Calculations on trigonal Mn2Fe3In4 (space group No. 164) (at 12 GPa) with r²SCAN yield an a-axis lattice constant of 4.370 Å, a lattice parameter c of 8.164 Å, a mass per unit volume of 9.062 g/cm^3, an average nearest-neighbour interatomic distance of 2.620 Å and an average In-site bond length (14 nearest neighbors) of 2.872 Å. With r²SCAN, we obtain for monoclinic Fe2Pd6CuAg (space group No. 8) an a-axis lattice constant of 11.19 Å, a unit-cell parameter b of 2.792 Å, a lattice parameter c of 9.318 Å, a mass per unit volume of 10.62 g/cm^3, an average nearest-neighbour interatomic distance of 2.634 Å and a cell angle beta (conventional cell) of 98.18 deg.